Compound & Symmetry & System & Theory & Remark & Isotropic hyperfine coupling constant a$_{iso}$ for ⁶³Cu [MHz] \\
\hline
diamond-cubic germanium & - & $\mathrm{Cu_{Ge}}$ defect, at the measured lattice, charge -1, spin 1, about C3v symmetry, nucleus: Cu with 4 Ge at 2.31 to 2.35 Å, part of the defect and with the most spin & DD-PBE0 on HSE06 geometries & transition-metal guests' couplings missed their lab check; the ground state is unsure; probably depends on the cell's size; sensitive to the k-mesh; much of the isotropic part may be the PAW potential's error; rough, as it's sensitive to the k-mesh; the orbital term is left out, and may be large & -22.6 \\
monoclinic hafnia & P2$_1$/c, monoclinic & $\mathrm{Cu_{i}}$–$\mathrm{La_{Hf}}$ center, charge -1, spin 1/2, about C1 symmetry, nucleus: Cu with 3 O at 1.94 to 2.23 Å and 4 Hf at 2.59 to 2.77 Å, part of the defect and with the most spin & DD-PBE0 on HSE06 geometries & transition-metal guests' couplings missed their lab check; this charge is never the stable one; much of the isotropic part may be the PAW potential's error; the orbital term is left out, and may be large & 1846 \\